crystal; space group; case; theory; remark; result
ordered Al0.625Ga0.375N; C222; uniaxial [100] strain of +1.5%; DFT (r2SCAN); -; CBM effective mass 0.35 m_e
NbTiMoTe6; P3m1; -; rVV10; -; V/N 27.5 A^3/atom
MnFe2; Cmcm; -; MACE-MPA-0 (machine-learned potential); -; lowest zone-center optical phonon frequency (negative if imaginary) 113.7 cm^-1
V5C6; Cmmm; -; PET-OMat-S (machine-learned potential); -; heat of formation 0.20 eV/atom
ordered MgSn0.5Si0.5As2; I-4; -; DFT (PBEsol); -; V/N 25.4 A^3/atom
Ni2Au3CuSn6; P-31m; P-31m order with 33% unlike pairs; DFT (r2SCAN); -; V/N 19.9 A^3/atom
TiMoTaSe6; P3m1; -; r2SCAN+rVV10; -; heat of formation -0.89 eV/atom
Pb3Ge5Se2Te6; Cm; uniaxial [100] strain of +1%; LAK; doubtful; hole effective mass (harmonic mean over directions) 0.301 m_e
ScFeGe; I4/mmm; spins alternating (001) planes; AM05; doubtful: it includes the strain energy of another functional's geometry; total energy with respect to the ferromagnetically initialised solution 7.98 meV per Fe atom
Pb4SnS3Se2; I4/mmm; under 1 GPa; DFT (PBEsol); -; V/N 26.0 A^3/atom
BaTiSn2O6; P4mm; -; OFR2; doubtful: it relaxed to a cell whose proportions differ from the given one's by over 8%; heat of formation -2.31 eV/atom
Ta4Ag; I4/m; -; DFT (PBEsol); -; "average DOS within approximately ±0.2 eV of the Fermi level 0.843 states/eV per atom; Voigt–Reuss–Hill shear modulus 59.52 GPa; E_VRH 161.6 GPa; elastic stiffness c11 260.9 GPa; elastic stiffness c12 127.8 GPa; elastic stiffness c13 169.3 GPa"